Calculated properties

I4/mmm Dy2O2Te(101) on R-3m YOF(0001) by r2SCAN+rVV10 with HSE06 band edges (remark: 4f levels left out) => valence-band edge of Dy2O2Te above that of YOF 4.30 eV, conduction-band edge of Dy2O2Te above that of YOF -0.69 eV
BaGeF6(11-20) [R-3m]/Sc2Si2O7(010) [C2/m] heterointerface by r2SCAN+rVV10 with HSE06 band edges => valence-band edge of BaGeF6 above that of Sc2Si2O7 -3.03 eV, conduction-band edge of BaGeF6 above that of Sc2Si2O7 -0.86 eV
CaF2(111) [Fm-3m]/CaSO4(001) [Cmcm] heterointerface by r2SCAN+rVV10 with HSE06 band edges => valence-band edge of CaF2 above that of CaSO4 -1.73 eV, conduction-band edge of CaF2 above that of CaSO4 -0.46 eV
ZnSnSb2(100) [I-42d]/ZnTe(100) [F-43m] heterointerface, lattice match 2 by r2SCAN+rVV10 with dielectric-dependent hybrid r2SCAN band edges (remark: not checked against measurements) => valence-band edge of ZnSnSb2 above that of ZnTe 0.62 eV, conduction-band edge of ZnSnSb2 above that of ZnTe -1.36 eV
MgS(100) [Fm-3m]/Sb2Se3(100) [Pnma] heterointerface by r2SCAN+rVV10 with HSE06 band edges => valence-band edge of MgS above that of Sb2Se3 -0.44 eV, conduction-band edge of MgS above that of Sb2Se3 2.05 eV
BaZrO3(110) [Pm-3m]/CdS(110) [F-43m] heterointerface by r2SCAN+rVV10 with HSE06 band edges => valence-band edge of BaZrO3 above that of CdS -1.24 eV, conduction-band edge of BaZrO3 above that of CdS 1.33 eV
InN(11-20) [P6_3mc]/SrZrO3(010) [Pnma] heterointerface by r2SCAN+rVV10 with HSE06 band edges => valence-band edge of InN above that of SrZrO3 1.67 eV, conduction-band edge of InN above that of SrZrO3 -2.95 eV
AgGaTe2(101) [I-42d]/ZnSnSb2(101) [I-42d] heterointerface, lattice match 2 by r2SCAN+rVV10 with HSE06 band edges (remark: this method missed its lab check) => valence-band edge of AgGaTe2 above that of ZnSnSb2 -0.50 eV, conduction-band edge of AgGaTe2 above that of ZnSnSb2 0.20 eV
Sr4P2O(001) [I4/mmm]/Ge(111) [Fd-3m] heterointerface by r2SCAN+rVV10 with HSE06 band edges => valence-band edge of Sr4P2O above that of Ge -1.30 eV, conduction-band edge of Sr4P2O above that of Ge -0.07 eV
BeSe(110) [F-43m]/CuGaS2(110) [I-42d] heterointerface by r2SCAN+rVV10 with HSE06 band edges => valence-band edge of BeSe above that of CuGaS2 -0.47 eV
ZnSnP2(100) [I-42d]/ZnGeAs2(100) [I-42d] heterointerface, lattice match 2 by HSE06 hybrid DFT (remark: not checked against measurements) => valence-band edge of ZnSnP2 above that of ZnGeAs2 -0.44 eV, conduction-band edge of ZnSnP2 above that of ZnGeAs2 0.24 eV
ZnGeP2(100) [I-42d]/ZnGeAs2(100) [I-42d] heterointerface, lattice match 3 by HSE06 hybrid DFT (remark: not checked against measurements) => valence-band edge of ZnGeP2 above that of ZnGeAs2 -0.44 eV, conduction-band edge of ZnGeP2 above that of ZnGeAs2 0.38 eV
MoSe2(0001) [P6_3/mmc]/TlI(010) [Cmcm] heterointerface by r2SCAN+rVV10 with HSE06 band edges => valence-band edge of MoSe2 above that of TlI -0.04 eV
P63/mmc K3Sb(10-10) on F-43m GaSb(110) by r2SCAN+rVV10 with HSE06 band edges => valence-band edge of K3Sb above that of GaSb 0.01 eV, conduction-band edge of K3Sb above that of GaSb 0.27 eV
As2O5(100) [P2_12_12_1]/OsAl2(110) [I4/mmm] heterointerface by r2SCAN+rVV10 with HSE06 band edges => valence-band edge of As2O5 above that of OsAl2 -3.66 eV, conduction-band edge of As2O5 above that of OsAl2 -0.91 eV
P63/mmc MgMoN2(0001) on C2/c BiO2(100) by r2SCAN+rVV10 with HSE06 band edges => valence-band edge of MgMoN2 above that of BiO2 1.47 eV, conduction-band edge of MgMoN2 above that of BiO2 0.44 eV